DFT results

indium zinc oxide (amorphous, 2 In per 1 Zn), O atom (neighbours Zn at 2.10 Å (which has 4 O), In at 2.11 Å (4 O), In at 2.11 Å (6 O), In at 2.32 Å (6 O); 2.59 Å from the defect) at interstitial H (charge -1; as H on metal; nearest metals Zn at 1.9 Å, In at 2.0 Å, Zn at 2.1 Å, Zn at 2.8 Å and In at 3.3 Å) by HSE06 ΔSCF on r2SCAN geometries (remark: not checked against measurements; a learned potential made the glass; usually not the lowest form at this charge; without the cell's charged background, about 0.2 eV higher per unit of positive charge) => core-electron binding energy shift ΔCEBE of O 1s from the O mean in the defect-free film -0.40 eV
Nb diffusion along the Σ7 (321)[-111] symmetric tilt grain boundary in bcc Mo by r2SCAN (remark: this method missed its lab check) => energy difference between substitutional Nb and the most stable state of Nb there 0.00 eV, energy of the Nb–vacancy complex on Mo sites above the most stable Nb configuration there 1.45 eV, energy of interstitial or interstitialcy Nb above the most favourable Nb configuration there 1.69 eV
AlBrCl₂–Cl bond-breaking step AlBrCl₃* → AlBrCl₂* + Cl* on Al-terminated D023-ZrAl₃(110) by harmonic transition-state theory on r2SCAN+rVV10//rev-vdW-DF2 (remark: the same calculation in rev-vdW-DF2 missed its lab check on barriers; only an estimate, as no saddle converged; a reactant or product has no intact minimum) => log10 of the reverse rate coefficient in s⁻¹ per surface site at 300 °C, for unit coverages of the reacting species 8.2
SiCl₂CH₃* → SiClCH₃* + Cl* on the Mo/Si-terminated (110) surface of tetragonal MoSi₂ by optB88-vdW//rev-vdW-DF2 (remark: the same calculation in rev-vdW-DF2 missed its lab check) => forward activation barrier from the adsorbed reactant 0.05 eV
reaction CoCp2* → Co(cyclo[CCHCHCHCH])(Cp)* + H* on Co/Si-terminated CoSi(100) precovered with 14.1 Si per nm², lateral cell area: 1.56 nm² by r2SCAN+rVV10//rev-vdW-DF2 (remark: the same calculation in rev-vdW-DF2 missed its lab check on clean surfaces' barriers; the slab's lower magnetic state isn't used) => forward activation barrier from the adsorbed reactant 0.73 eV, energy of the activated complex relative to the reactant in the gas phase -0.38 eV, change in transition-state energy from the clean surface, with both energies relative to the gas 0.87 eV
amorphous 2:1:1 indium-gallium-zinc oxide, Ga atom (neighbours O at 1.84, 1.89 and 1.95 Å; nearest metal In at 2.97 Å; 1.75 Å from the defect) with the most spin in its sphere at an O vacancy with one H 2.0 Å away (charge 0; as H on metal; the missing O was bonded to 1 In, 1 Ga and 1 Zn; the metals nearest to the vacant site are Ga at 1.7 Å, In at 2.3 Å, Zn at 2.6 Å, Zn at 2.9 Å and Ga at 3.4 Å) by r2SCAN (remark: not checked against measurements; a learned potential made the glass; this method's Ga and In couplings were 30 to 70% too small in two measured radicals; the isotropic part lacks core polarization; this form is never the stable one in HSE06) => isotropic hyperfine coupling a_iso of gallium-69 2540 MHz, smallest-magnitude principal value of the ⁶⁹Ga hyperfine tensor 2465 MHz, intermediate-magnitude principal value of the ⁶⁹Ga hyperfine tensor 2467 MHz, ⁶⁹Ga hyperfine coupling A_zz (largest-magnitude principal value) 2689 MHz
HfO2 (space group Pca21), Zr on Hf's site, charge -1, spin 1/2, about C1 symmetry, nucleus: Hf with 7 O at 2.04 to 2.27 Å, 3.52 Å from the atom with the most spin by DD-PBE0 on HSE06 geometries (remark: hardly checked against measurements for such a metal; the electron may be partly the host's own; the isotropic part lacks core polarization) => isotropic hyperfine coupling constant of ¹⁷⁷Hf 15.7 MHz, dipolar ¹⁷⁷Hf hyperfine coupling constant T (A∥ = a_iso + 2T) 0.43 MHz
single aluminum adatom on aluminum (111) with copper on a quarter of the top-layer lattice sites by r2SCAN+rVV10 (remark: the added element's arrangement is assumed) => nearest-neighbour distance to Cu at the preferred adsorption site 2.38 angstrom, adatom z coordinate at its ground-state site, with the clean surface's topmost atom at z = 0 1.29 angstrom, unsigned Hirshfeld spin moment of the adatom in its ground-state adsorption site 0.00 Bohr magnetons